Calculated properties

Calculations on Sc3Pd4Ag (R-3m) with PBEsol yield a near-Fermi-level density of states (DOS, window half-width ≈ 0.4 eV) of 0.598 states/eV per atom.

With HSE06, we obtain for Cr on the In site (CrIn) in ε-In2S3 (site fraction 1/12) a computed max. energy gap near E_F of 1.714 eV, a computed gap between the highest occupied and lowest unoccupied levels of 1.714 eV, a total spin moment per cell of 3 μ_B and a maximum site-projected spin moment of 3.063 μ_B. In experiments on undoped In2S3 (β, I41/amd), the band gap is 2.0 eV.

With DD-r2SCANH, we obtain for P on the Sb site (PSb) in Fr3K2AgSb2 (R-3m) (site fraction 1/8) a computed max. energy gap near E_F of 1.632 eV and a computed gap between the highest occupied and lowest unoccupied levels of 1.632 eV.

With r2SCAN+rVV10, we obtain for a CoCr2Te4(001) slab (C2/m) (11.6 Å thick film) (remark: doubtful: it includes the strain energy of another functional's geometry) a γ_surf of 1.10 J m-2.

Calculations on the (110) surface of VMo3 (Fm-3m) (8.7 Å film) with r2SCAN+SOC yield a γ_surf of 3.03 J m-2.

With HISS, we obtain for a neutral As vacancy (next to 2 B and 2 Ga) in Ga3B2As5 (Imm2) (50-atom cell) a computed max. energy gap near E_F of 0.378 eV, a computed gap between the highest occupied and lowest unoccupied levels of 0.000 eV, a total spin moment per cell of 1 μ_B and a maximum site-projected spin moment of 0.233 μ_B.

With r²SCAN, we obtain for La on the Ba site (LaBa) (6-fold site) in Ba3Cr2O8 (R-3m) (site fraction 1/6) (remark: doubtful) a ΔE_sub of -1.54 eV.

Calculations on Pb on the As site (PbAs) in SrAs (P-6m2) (x_Pb = 12.5%) with r²SCAN yield an a of 4.902 Å, a cell parameter along the c axis of 6.193 Å, an average distance from the impurity site to its closest neighbour of 2.941 Å and a ΔV_atom/V_atom of 3.657 %.

With GAM, we obtain for NdH2O2Cl (P21/m) a maximum site-projected spin moment of 3.082 μ_B.

Calculations on a (10-10)-oriented film of Y2Pt4InAl (~8 Å thick, outermost Pt replaced by Co) with PBEsol yield a workfunction of 3.59 eV.

With PBEsol, we obtain for a neutral vacant O site (VO) in Mn3O4 (I41/a) (28-site supercell) a total spin moment per cell of 11.98 μ_B and a maximum site-projected spin moment of 3.634 μ_B.

With HSE06, we obtain for a GaGeSb(10-11) slab (R-3m) (14.5 Å thick film) (remark: doubtful: it includes the strain energy of another functional's geometry) a γ_surf of 0.68 J m-2.

With r²SCAN, we obtain for a RuCo4Ni(010) slab (Amm2) (5.0 Å thick film) a computed band gap of 0.00 eV.

With mBEEF, we obtain for D019 MoIr3 a near-Fermi-level density of states (DOS, window half-width ≈ 0.4 eV) of 0.622 states/eV per atom.

Calculations on Sn on the Se site (SnSe) in wurtzite CdSe (site fraction 1/18) with PBEsol (remark: doubtful: the moment doesn't fit the electron count, so bands are partly filled on this k-mesh) yield a computed gap between the highest occupied and lowest unoccupied levels of 0.000 eV.

With PBEsol, we obtain for YPd6Zn5 (Cmmm) a volume of 14.8 A^3/atom.